Simulation summary

α-cristobalite SiO2(101) slab with single (Q3) silanols at a coverage of 4.9 nm⁻², Mn atom (in CHMnO2; bonded to O, and to 3 O of the surface) of the adsorbed product of the step O-Mn(EtCp)* + HCOOH → O-Mn(O2CH)* + EtCpH (earlier: Mn(EtCp)2 binds at O-H and loses EtCp as EtCpH), coverage = 0.61/nm2 | r²SCAN ΔSCF on r²SCAN+rVV10 geometries (remark: not checked against measurements; the product may have lower forms; less sure, as electrons probably drifted into a level that the hole pulls down; about the mean of a spin-split line; less sure for a transition metal in a compound) | core-level Mn 2p3/2 binding-energy shift (relative to Mn bonded to 8 C in gaseous Mn(MeCp)(CO)3): 1.27 eV | final-state (screening) part of the Mn 2p3/2 shift (relative to Mn bonded to 8 C in gaseous Mn(MeCp)(CO)3): 1.88 eV